Crystal  System  Functional  Remark  Result
OH-terminated α-cristobalite SiO2(101) with 4.9 single Si-OH groups per nm²  band of the symmetric O-C stretch of CH bonded to two O (mixed with the bend of CH bonded to two O; one mode per cell) at the reacting site after the step O-HfCl3* + HCOOH → O-HfCl2(O2CH)* + HCl (earlier: HfCl4 binds at O-H and loses Cl as HCl), 1.6 nm² supercell  DFT (PBEsol)  not checked against measurements; another conformer than in r2SCAN+rVV10; the product may have lower forms; rough, from few k-points  total in-plane IR intensity per cell (both components added) 95 km/mol
hydroxylated (-111) face of monoclinic-phase HfO2 with singly coordinated OH at 2.3 nm⁻² and bridging OH at 2.3 nm⁻²  band of the O-H stretch of hydrogen-bonded OH bonded to two Hf (3 modes per cell) at the reacting site before the step O-H* + TaCl5 → O-TaCl4* + HCl, 1.3 nm² supercell  DFT (PBEsol)  not checked against measurements; rough, from few k-points  total in-plane IR intensity per cell (both components added) 7500 km/mol
a-InGaZnO4 (6.9 OH/nm²)  band of the O-H stretch of weakly hydrogen-bonded OH bonded to two Zn (one mode per cell) at the reacting site before the step O-H* + O-MoO2Cl* → (O)2MoO2* + HCl (earlier: MoO2Cl2 binds at O-H and loses Cl as HCl), 1.2 nm² supercell  DFT (PBEsol)  not checked against measurements; one small patch, and a learned potential made the glass  infrared intensity per cell for polarization perpendicular to the surface 33 km/mol
β-Si3N4(0001) with 6.0 NH2/nm² and 6.0 NH/nm²  band of the symmetric N-H stretch of weakly hydrogen-bonded NH2 bonded to Hf and Si (one mode per cell) at the reacting site before the step N-Hf(NH2)(NMe2)2* + NH3 → N-Hf(NH2)2(NMe2)* + HNMe2 (earlier: Hf(NMe2)4 binds at N-H and loses NMe2 as HNMe2, then NH3 replaces the grafted group's NMe2 with NH2, releasing HNMe2), 1.5 nm² supercell  DFT (PBEsol)  not checked against measurements  infrared intensity per cell for polarization perpendicular to the surface 0.1 km/mol
Si(110) slab with H atoms on the remaining surface sites  band of the antisymmetric B-H stretch of BH2 bonded to two Ge (one mode per cell) at the reacting site after the step B2H6(g) → BH3* + BH3(g) (at two bonded surface atoms (bare Ge and bare Ge)), 1.3 nm² supercell  DFT (PBEsol)  not checked against measurements; the product may have lower forms  infrared intensity per cell for polarization perpendicular to the surface 1.5 km/mol
Ru(0001) covered by a quarter monolayer of hcp-hollow O in a (2×2) structure  band of the symmetric C-H stretch of CH3 bonded to Ru (one mode per cell) at the reacting site after the step InMe3 → InMe2* + Me*, 1.0 nm² supercell  DFT (PBEsol)  not checked against measurements; another conformer than in r2SCAN+rVV10; the product may have lower forms  infrared intensity per cell for polarization perpendicular to the surface 14 km/mol
hydroxylated α-Al2O3(0001) surface with 15.3 bridging OH groups per nm²  band of the O-H stretch of hydrogen-bonded OH bonded to two Al (the lower in wavenumber of 2 such; one mode per cell) at the reacting site before the step O-H* + O-HfCl3* → (O)2HfCl2* + HCl (earlier: HfCl4 binds at O-H and loses Cl as HCl), 1.4 nm² supercell  DFT (PBEsol)  not checked against measurements; rough, from few k-points  total in-plane IR intensity per cell (both components added) 720 km/mol